## Ni2CoSi6 (space group I4/mmm, tetragonal), at a pressure of 1.5 GPa
GFN1-xTB (tight binding) results
average volume per atom: 14.2 A^3/atom

## PtCoGeSi (space group P2_1, monoclinic)
r2SCAN results
average DOS within approximately ±0.2 eV of the Fermi level: 0.417 states/eV per atom